Simulation summary

1. crystalline TaN/amorphous HfO2, interfacial oxygen 2 nm⁻²: r2SCAN (remark: a learned potential made the glass; this method failed its lab check) effective work function (EWF) 4.966 eV
2. interface between Hf(0001) and Ti-ended Ti3AlC2(0001): r2SCAN+rVV10 work of separation W_sep 4.17 J m-2, adhesion energy W_ad (capped at twice the metal's surface energy) 4.17 J m-2, interfacial separation 2.68 angstrom
3. NiSi2(110)/Si(110) interface with interstitial H, 1.59×10¹⁴ per cm²: r2SCAN (remark: another sort of site lies lower; an idealized interface; this method failed its lab check) n-type Schottky barrier Φ_Bn 0.29 eV, φ_B,p 0.49 eV
4. 1L-ZrNCl in contact with W(110): r2SCAN+rVV10 unrelaxed work of separation W_sep 0.415 J m-2, interfacial spacing 3.036 angstrom, contact work function 5.007 eV, ΔE_vac on adding the sheet -0.329 eV
5. interface between Fe(110) and Pb-ended PbTiO3(100): r2SCAN+rVV10 interfacial separation 2.25 angstrom
6. CaMo/amorphous ZrO2: r2SCAN with HSE06 band edges (remark: a learned potential made the glass; doubtful) hole injection barrier 4.367 eV
7. NiSi2 on a Si(110) substrate, with segregated F: r2SCAN with HSE06 band edges (remark: this method failed its lab check) electron injection barrier 0.33 eV, hole injection barrier 0.79 eV
8. P21/c La2Si2O7(001) on Fm-3m Al(100): r2SCAN+rVV10 (remark: an idealized interface; this method failed its lab check) clamped-ion interfacial 1/C 2.0 m²/F, EOT increase with ions held fixed 0.7 angstrom
9. C2/c PrNbO4(22-1) on C2/c MgGeO3(11-1): r2SCAN+rVV10 with HSE06 band edges (remark: 4f levels left out) valence band offset ΔE_v (positive if lower in the substrate) 1.21 eV, conduction band offset ΔE_c (positive if lower in the substrate) 1.86 eV
10. 2H delafossite AgAlO2(10-10)/chalcopyrite AgGaTe2(110): r2SCAN+rVV10 work of separation W_sep 0.55 J m-2, shortest nearest-neighbour distance across the interface 1.87 angstrom, interface dipole barrier -0.46 eV
11. interface between Re(0001) and Zr-ended SrZrO3(101): r2SCAN+rVV10 interfacial separation 2.20 angstrom
12. ErSi on an AlN(000-1) substrate: r2SCAN interfacial energy γ 1.95 J m-2
13. hexagonal MoSe2(0001)/α-Li2O(111) heterostructure: r2SCAN+rVV10 with HSE06 band edges valence band offset ΔE_v (positive if lower in the substrate) 0.31 eV, conduction band offset ΔE_c (positive if lower in the substrate) -4.95 eV
14. interfacial tin impurity on silicon lattice sites, ScSi(010) on Si(001), 1.69×10¹⁴ per cm²: HSE06 (remark: an idealized interface; the same calculation in r2SCAN failed its lab check) segregation energy relative to bulk silicon -0.04 eV, bulk-to-interface segregation energy ΔE_seg (ScSi bulk reference) -0.20 eV, impurity energy in bulk ScSi relative to bulk silicon 0.16 eV
15. rutile-type RuO2(101)/trigonal Pr2O2Se(0001) interface: r2SCAN+rVV10 with HSE06 band edges (remark: this method failed a lab check: a barrier's change between two metals on one substrate; 4f levels left out) electron injection barrier 2.25 eV, hole injection barrier 0.75 eV
16. P63/mmc Ti2AlN(0001) on C2/m Ga4GeO8(20-1): r2SCAN+rVV10 (remark: this method failed a lab check: work of separation) work of separation W_sep 3.62 J m-2